Simulation summary

Compound, Case, Method, Remark, Smallest-magnitude principal value of the ¹⁷⁷Hf hyperfine tensor [MHz], Hafnium-177 hyperfine interaction tensor eigenvalue with the middle absolute value [MHz], Hafnium-177 hyperfine interaction tensor eigenvalue farthest from zero [MHz]
monoclinic HfO₂, "substitutional sulfur on the oxygen site adjacent to substitutional barium on the hafnium site, charge -1, spin 1/2, on the O site with 3 Hf at a mean 2.08 Å, about C1 symmetry, nucleus: Hf with 6 O at 2.00 to 2.22 Å and 1 S at 2.51 Å, 2.51 Å from the atom with the most spin", hybrid DFT (HSE06), this charge is never the stable one; the isotropic part lacks core polarization, -7.45, -9.32, -10.4